Compound; System; Theory; Remark; ΔE (vs. Pm-3m phase) [meV atom⁻¹]
cubic barium stannate; initial space group Amm2; PW91; doubtful: it includes the strain energy of another functional's geometry; 0.03